Computed values

rev-vdW-DF2//r²SCAN+rVV10 predicts that the reaction [C2F3O2]* + MoO2Cl2 → Cl* + [C2F3O2]MoO2Cl* at a full inhibitor layer of CF3COOH (bound by CF3COOH + OH* → C2O2F3* + H2O; 3.6 per nm²) on amorphous Al2O3 with 7.2 OH per nm² (1.11 nm² cell) (remark: not checked against measurements; a chelated product may be lower; one patch of a glass that a learned potential made; other bonds change too; the slab has a lower form) has a reaction energy from the separated reactants to the adsorbed products of 0.51 eV.

HSE06-D3(BJ)//r²SCAN+rVV10 predicts that the reaction Hf(NMe2)4 → HfC8H24N4(H)* (in which the surface's O-H bond parts, with what it took from the surface in brackets; Hf(NMe2)4 = tetrakis(dimethylamido)hafnium) at a full inhibitor layer of iodoethane (bound by EtI → C2H5* + I*; 1.7 per nm²) on amorphous HfO$_{2}$ with 6.7×10¹⁴ OH/cm² (supercell area of 1.19 nm²) (remark: not checked against measurements; one patch of a glass that a learned potential made; other bonds change too) has a reaction energy from the separated reactants to the adsorbed products of -2.12 eV.